compound & case & theory & remark & C_Q(¹¹⁵In) [MHz] & electric field gradient asymmetry parameter \\
\hline
non-crystalline InGaZnO₄ formed by cooling at 270 kelvin per picosecond & In atom (bonded to 5 O at 2.08 to 2.21 Å), defect-free, melt-quenched sample 1 & r2SCAN & such values missed their lab check, which had only other elements; a learned potential made the glass & 184 & 0.54 \\